Calculated properties

| formula | space group | case | theory | remark | result |
|---|---|---|---|---|---|
| Y2Cr2C3 | No. 12 | -2% isotropic strain within the (001) plane | hybrid DFT (HSE06) | - | density of electronic states g(E) within roughly 0.2 eV on either side of the Fermi level 0.385 states/eV per atom; strain energy 10.36 meV/atom; average in-plane stress (tensile positive) -6.258 GPa |
| Ba2Bi2O5 | No. 46 | - | hybrid DFT (HSE06) | - | lowest photon energy hν with α ≥ 10 μm⁻¹ 3.499 eV; reflectance at 589 nm 16.23 %; optical constant n at 589 nm 2.349; 589 nm extinction coefficient 0.001; optical constant n at 193 nm 1.952; 193 nm extinction coefficient 1.191 |
| K2PbZn2S4 | C2/m | - | hybrid DFT (HSE06) | - | theoretical E_gap 2.34 eV |
| Cu6MgGe | No. 38 | - | hybrid DFT (HSE06) | - | theoretical E_gap 0.00 eV |
| ordered InP0.5As0.5 | No. 115 | - | rev-vdW-DF2 | without LO-TO splitting | maximum zone-center phonon frequency (no LO-TO splitting) 286 cm-1 |
| PdZn7 | No. 225 | - | BEEF-vdW | - | density of electronic states g(E) within roughly 0.2 eV on either side of the Fermi level 0.313 states/eV per atom |
| CsLuCl2Br2 | No. 160 | - | DFT (r2SCAN) | - | cell parameter a 5.079 Å; unit cell dimension c 27.13 Å; crystal density 4.426 g/cm^3; ⟨dNN⟩ 2.870 Å; distance from lutetium to the closest atom in its first coordination shell 2.563 Å; longest Lu bond length in the first coordination shell 2.980 Å |
| ordered Si2.5Ge1.5C | No. 8 | 9 GPa | DFT-PBEsol | - | density of electronic states g(E) within roughly 0.2 eV on either side of the Fermi level 0.100 states/eV per atom |